* rhombohedral Mg2 S1 Te1 (No. 160): DD-RSH-CAM with spin-orbit coupling offset of the lowest direct gap above the band gap calculated with DD-RSH-CAM 0.00 eV
* orthorhombic Ga1 O3 Sc1 (No. 33): r2SCAN+rVV10 density ρ 4.81 g/cc, ΔE vs. competing phases 25 meV atom⁻¹, cohesive energy E<sub>c</sub> 6.17 eV atom⁻¹
* hexagonal Ga3 Tb1 (No. 194), (10-10) face: r2SCAN work function φ 3.3 eV
* cubic Ca1 Hf3 N4 (No. 221), spin-orbit: if heavy: the Boltzmann equation for a metal (r2SCAN, scaled by Ziman's formula, with PBEsol's spin-orbit correction) Ziman resistivity ρ<sub>e</sub>-ph at T = 77 K (r²SCAN plus SOC correction, if any) 2.18 uOhm cm
* orthorhombic Ca3 In2 O6 (No. 26): r2SCANh volume 13 Å³ per atom
* tetragonal Cd1 Mg1 P4 Sn2 (No. 82): HSEsol, of the electrons alone, at long wavelengths optical anisotropy Δn 0.049, refraction index 2.957
* Ca7Pb3N2 (Cmmm): r2SCAN heat of formation -0.9 eV atom⁻¹
* tetragonal Ba1 Ca4 Sr8 (No. 87): r2SCAN magnetic moment 0.0 μB/atom
* tetragonal Ca2 F8 K1 La1 (No. 123), (212) face: r2SCAN E<sub>surf</sub> 0.6 J/m2
* triclinic Al1 Cu2 In1 S2 Se2 (No. 1): strained cells' stresses (r2SCAN) longitudinal elastic constant c<sub>l</sub> (input to AMSET) 112 GPa
* tetragonal Sn1 Y3 (No. 86): r2SCAN density ρ 5.23 g/cc, ΔE vs. competing phases 44 meV atom⁻¹, cohesive energy E<sub>c</sub> 4.44 eV atom⁻¹, DOS(E<sub>F</sub>) 0.78 per eV per atom
* NdAlGe (I41md), (110) surface: r2SCAN E<sub>surf</sub> 1.1 J/m2